Calculated properties

Q: What does HSE06 (relaxed in HSE06) give for one extra H2O molecule (intact or dissociated into two OH groups) in low-density a-InGaZnO4 (4.75 g/cm³) (at a site beside a void where it rests at charge 0 as two hydroxyls, with O bonded to Zn at 2.00 Å, In at 2.30 Å, In at 2.51 Å, and O bonded to Zn at 2.01 Å, In at 2.19 Å, Fermi level at the conduction band minimum, against water vapour) (remark: a learned potential made the glass; not checked against measurements, and a related check on crystals missed; without dispersion; one site in one model)?
A: The formation energy of the defect in the 0 charge state is -0.90 eV.

Task: estimate the rev-vdW-DF2 result for cyclo[C(CH3)N(CH3)SiHN(CH3)]* on Ir(111) (remark: this method missed its lab check).
Answer: formation energy with CH4(g), NH3(g), SiH4(g) and H2(g) as reference species 0.75 eV

Task: estimate the RPBE//rev-vdW-DF2 result for CCHC adsorbed on the Ru(0001) surface precovered with 3.9 × 10^14 CN/cm² (1.02 nm² surface supercell) (remark: the same calculation in rev-vdW-DF2 missed its lab check on clean surfaces; the layer rearranges into a higher form than its reference, and a lower one may exist).
Answer: formation energy (reference species: CH4(g), H2(g)) 4.81 eV and adsorption energy penalty vs. the clean surface (positive = weaker binding) 0.51 eV

Task: estimate the optB88-vdW//rev-vdW-DF2 result for CC(CF3)O on Rh(111) (remark: the same calculation in rev-vdW-DF2 missed its lab check).
Answer: formation energy with CH4(g), H2O(g), HF(g) and H2(g) as reference species 5.03 eV